Computed values

compound  case  method  remark  O 1s binding energy (referenced to the vacuum level of the adsorbate-free surface, calibrated to one measured line) [eV]  O 1s relative binding energy (substrate line set to zero) [eV]
fluorinated m-HfO₂(1̄11) at a coverage of 18.3 F atoms nm⁻²  O atom (bonded to H and O, and to Hf of the surface; donating an H bond to F) of intact adsorbed H2O2, adsorbed at a surface density of 0.76 × 10¹⁴ per cm²  PBEsol ΔSCF on r2SCAN+rVV10 geometries  its lab check passed, but had no case like this; the surface is metastable, as it has a lower form; a bond of the surface opens; less sure, as electrons probably drifted into a level that the hole pulls down  541.46  3.63